First-principles data

With N12, we obtain for In2 Ru8 Sc5 Ti1 [P2/m] a volume of 15.8 Å3/atom.